Computed values

formula  symmetry  system  theory  band gap of the bands used, in HSE06 with spin-orbit coupling [eV]
rock-salt CaPo  -  temperature: 300, bands: hse06, carriers: holes, doping: 19  r2SCAN's bands fitted to HSE06's (with spin-orbit coupling)  1.26
BiRbS2  R-3m  -  r2SCAN's bands fitted to HSE06's (with spin-orbit coupling)  1.49
BaAg4Se3  Cmcm  -  r2SCAN's bands fitted to HSE06's (with spin-orbit coupling)  0.78
ordered GeSe0.5S0.5  Pmc21  -  r2SCAN's bands fitted to HSE06's (with spin-orbit coupling)  1.51